Calculated properties

| Compound | Symmetry | System | Functional | Remark | Result |
|---|---|---|---|---|---|
| rhombohedral Co3Ga4 | R-3m, No. 166 | (0001) facet, 6.4 Å thick film | v2-sregTM | - | density of electronic states g(E) within roughly 0.2 eV on either side of the Fermi level 0.640 states/eV per atom |
| Ti4SiN2 | Cmcm | - | PET-OMAD-S (machine-learned potential) | - | atomic volume 11.8 Å^3/atom |
| orthorhombic W2TiMoSe8 | Pmm2, No. 25 | bismuth-on-selenium substitution (next to 1 Mo and 2 W), 1/16 substitution | r²SCAN+rVV10 | - | a-axis length 3.326 Å; b lattice parameter 13.16 Å; unit cell dimension c 5.839 Å; average distance from the dopant site to its 3 nearest neighbors 2.889 Å; per-atom volume change ΔV/V_0 1.645 % |
| tetragonal K2Na2OBr2 | I4/mmm, No. 139 | - | HSE06@PBE | - | calculated VBM–CBM gap 2.69 eV |
| tetragonal Sc3InN4 | I4/mmm, No. 139 | - | DFT (LDA) | doubtful: it includes the strain energy of another functional's geometry | enthalpy of formation -1.70 eV atom⁻¹ |
| tetragonal MgAg2TiS4 | I-4, No. 82 | bromine-on-sulfur substitution, 1/16 substitution | DFT (r2SCAN) | doubtful | calculated largest E_g near the Fermi energy 1.274 eV |
| monoclinic Co3Ni8 | C2/m, No. 12 | (100) facet, 11.3 Å thick film | DFT (PBEsol) | - | calculated VBM–CBM gap 0.00 eV |
| monoclinic Rh8CoNi | P2/m, No. 10 | - | DFT (PBEsol) | - | average bond length from Co to its 12 closest atoms 2.602 Å; average bond length from Ni to its 12 closest atoms 2.603 Å |
| rhombohedral Ta2W5 | R-3m, No. 166 | (0001) facet, 6.4 Å thick film | hybrid DFT (HSE06) | doubtful: it includes the strain energy of another functional's geometry | surface formation energy 3.99 J m⁻² |
| Sr2PtH6 | Cmce | (110) surface, 7.7 Å film | vdW-DF2 | - | ionization energy 4.36 eV |
| monoclinic W2Mo8Cr | C2/m, No. 12 | (100) facet, 15.3 Å thick film | hybrid DFT (HSE06) | - | calculated VBM–CBM gap 0.00 eV |
| tetragonal Y2BiO2 | I4/mmm, No. 139 | gallium-on-bismuth substitution, 1/5 substitution | r²SCAN+SOC | - | density of electronic states g(E) within roughly 0.4 eV on either side of the Fermi level 0.243 states/eV per atom |